We ran r2SCAN+rVV10//rev-vdW-DF2 on the reaction Ru(dmbd)(CO)3(g) + 5/4 CH3CH2OH(g) → Ru(s) + 5/4 dmbd(g) + 5/4 CH3CHO(g) + 3/2 CO2(g) (dmbd: 2,3-dimethylbutadiene) (remark: this method missed its lab check, putting depositions too far uphill) and found that its electronic reaction energy is 0.27 eV, its reaction free energy with each gas at 1 bar (200 °C) is -0.96 eV, its reaction free energy with each gas at 1 bar (300 °C) is -1.19 eV and its reaction free energy with each gas at 1 bar (400 °C) is -1.42 eV.
We ran rev-vdW-DF2 on the reaction MoH2Cp2(g) + 10 H2O2(g) → Mo(s) + 10 CO2(g) + 16 H2(g) (remark: this method missed its lab check, putting depositions too far uphill) and found that its electronic reaction energy is -26.36 eV, its reaction free energy with each gas at 1 bar (200 °C) is -37.59 eV, its reaction free energy with each gas at 1 bar (300 °C) is -39.34 eV and its reaction free energy with each gas at 1 bar (400 °C) is -41.11 eV.